First-principles data

compound; space group; theory; remark; formation energy referenced to the R3 phases of SrS₂O₆ and SrTe₂O₆ [meV atom⁻¹]
SrTeSO₆; R3; MACE-MPA-0+D3(BJ) (machine-learned potential); doubtful: the cell and its end members may not have kept one structure; 260.6